Computed values

compound & case & theory & remark & result \\
\hline
amorphous-phase In2O3 & In atom (neighbours O at 2.13, 2.17, 2.19, 2.22 and 2.33 Å; H at 1.91 Å; nearest metal In at 3.25 Å; 1.91 Å from the defect) at an O vacancy holding one H (charge +1; as H on metal; the missing O was bonded to 4 In; nearest metals In at 2.1 Å, In at 2.1 Å, In at 2.4 Å, In at 2.5 Å and In at 3.5 Å) & HSE06 on r²SCAN geometries & such values missed their lab check, which had only other elements; a learned potential made the glass & ¹¹⁵In NMR quadrupolar coupling parameter C_Q -160 MHz; EFG asymmetry parameter η 0.79 \\
a-InGaO (In:Ga = 1:1) & In atom (bonded to 6 O; 3.10 Å from the defect) at an O vacancy holding two H (charge 0; as two H on metals; the missing O was bonded to 2 In and 1 Ga; nearest metals Ga at 1.7 Å, In at 2.2 Å, In at 2.2 Å, In at 3.6 Å and Ga at 3.7 Å) & LAK on r²SCAN geometries & such values missed their lab check, which had only other elements; a learned potential made the glass & ¹¹⁵In NMR quadrupolar coupling parameter C_Q 204 MHz \\
a-In–Ga–Zn–O with cation ratio In:Ga:Zn = 2:1:3 & In atom (neighbours O at 2.18, 2.22, 2.22, 2.25 and 2.44 Å; H at 1.79 Å; nearest metal Zn at 3.00 Å; 1.79 Å from the defect) at an O vacancy holding one H (charge -1; as H on metal; the missing O was bonded to 3 In; nearest metals In at 2.1 Å, In at 2.6 Å, In at 2.6 Å, Ga at 2.6 Å and Ga at 3.1 Å) & HSE06 on r²SCAN geometries & such values missed their lab check, which had only other elements; a learned potential made the glass; the structure isn't a minimum in HSE06; it may ionize in a larger cell; metals trap two of the electrons, and in HSE06 such forms are almost never as stable as charge +1 & ¹¹⁵In NMR quadrupolar coupling parameter C_Q -323 MHz; EFG asymmetry parameter η 0.54 \\
a-InGaO (In:Ga = 3:1) & In atom (bonded to 5 O; 3.76 Å from the defect) at interstitial H (charge -1; as H on metal; nearest metals In at 1.8 Å, In at 2.1 Å, In at 2.3 Å, In at 2.8 Å and In at 3.5 Å) & HSE06 on r²SCAN geometries & such values missed their lab check, which had only other elements; a learned potential made the glass; usually not the lowest form at this charge & ¹¹⁵In NMR quadrupolar coupling parameter C_Q 221 MHz \\
a-InZnO (In:Zn = 1:1) & In atom (bonded to 5 O; to 4 O without the defect; 2.55 Å from the defect) at interstitial H (charge +1; as a hydroxyl; nearest metals In at 2.6 Å, Zn at 2.6 Å, In at 2.6 Å, In at 2.7 Å and In at 3.2 Å) & LAK on r²SCAN geometries & such values missed their lab check, which had only other elements; a learned potential made the glass & ¹¹⁵In NMR quadrupolar coupling parameter C_Q 220 MHz \\
amorphous In-Zn oxide (In:Zn = 5:1) & In atom (bonded to 5 O; 4.00 Å from the defect) at an O vacancy (charge +2; the missing O was bonded to 3 In; nearest metals In at 1.9 Å, In at 2.0 Å, In at 2.2 Å, In at 3.7 Å and In at 3.9 Å) & HSE06 on r²SCAN geometries & such values missed their lab check, which had only other elements; a learned potential made the glass & ¹¹⁵In NMR quadrupolar coupling parameter C_Q 237 MHz \\
amorphous In-Zn oxide (In:Zn = 1:2) & In atom (bonded to 6 O and 1 H; to 6 O without the defect; 2.19 Å from the defect) at interstitial H (charge -1; as H on metal; nearest metals Zn at 1.6 Å, In at 2.2 Å, Zn at 2.4 Å, In at 3.1 Å and Zn at 3.1 Å) & HSE06 on r²SCAN geometries & such values missed their lab check, which had only other elements; a learned potential made the glass; usually not the lowest form at this charge & ¹¹⁵In NMR quadrupolar coupling parameter C_Q -126 MHz \\
a-In–Ga–Zn–O with cation ratio In:Ga:Zn = 2:1:2 & In atom (bonded to 6 O; 3.72 Å from the defect) at interstitial H (charge -1; as a hydroxyl; nearest metals In at 2.7 Å, Zn at 2.7 Å, Zn at 2.7 Å, Ga at 2.9 Å and Zn at 3.0 Å) & LAK on r²SCAN geometries & such values missed their lab check, which had only other elements; a learned potential made the glass; metals trap two of the electrons, and in HSE06 such forms are almost never as stable as charge +1; includes a lasting rearrangement of the glass; the sign means little, as η is near 1 & ¹¹⁵In NMR quadrupolar coupling parameter C_Q -274 MHz \\